We ran r²SCAN+rVV10 on a free-standing (100) film of 6 cation layers cut from antipolar orthorhombic (Pbca) HfO2 (indexed on a 10.0 × 5.2 × 5.0 Å cell, 2×1 cell, bare) (remark: not checked against measurements) and found that its interlayer separation Δz between cation planes 1 and 2 (plane 1 at the surface, two-face average) is 2.429 Å, its interlayer separation Δz between cation planes 2 and 3 (plane 1 at the surface, two-face average) is 2.673 Å and its interlayer separation Δz between cation planes 3 and 4 (plane 1 at the surface, two-face average) is 2.311 Å.